{"compound": "Pt8Ta", "space_group": "I4/mmm", "method": "SG4", "average DOS within approximately ±0.2 eV of the Fermi level [states/eV per atom]": 0.881}
{"compound": "HfPt2S2Se4", "space_group": "P3m1", "system": "Cl substituting for S (next to 3 Hf), 1 in 8", "method": "r²SCAN", "remark": "doubtful: it includes the strain energy of another functional's geometry", "substitution energy E_sub [eV]": 0.17}
{"compound": "C4Nb2TaV", "space_group": "R-3m", "method": "DFT-LDA", "average DOS within approximately ±0.4 eV of the Fermi level [states/eV per atom]": 0.420}
{"compound": "FePd3Ag", "space_group": "C2/m", "method": "EAM (force field)", "Debye temperature Θ_D from the average sound velocity [K]": 274.2}
{"compound": "Cu3FeS4", "space_group": "I-42m", "system": "Ga substituting for Fe, 1 in 4", "method": "r²SCAN", "length of lattice vector a [Å]": 5.219, "cell length c [Å]": 10.40, "average distance from the dopant site to its 4 nearest neighbors [Å]": 2.279, "relative change in volume per atom [%]": 0.493}
{"compound": "Al3In2Sb5", "space_group": "I-4m2", "system": "P_Sb center (site 2 of 3), 1-in-15 replacement", "method": "B1WC", "calculated largest gap near E_F [eV]": 1.278, "calculated ε(lowest unoccupied) − ε(highest occupied) [eV]": 1.278}
{"compound": "Ac2Br2Si", "system": "neutral V_Ac center in a sheet, periodic cell with 35 atoms", "method": "r2SCAN+D4", "highest spin magnetic moment among all atomic sites [μB]": 0.255}
{"compound": "Au2K2Te4Th", "space_group": "C2/m", "system": "neutral Au_Th center, 36-atom simulation cell, with respect to the elemental phases", "method": "GGA-PBEsol", "formation enthalpy [eV]": 5.42}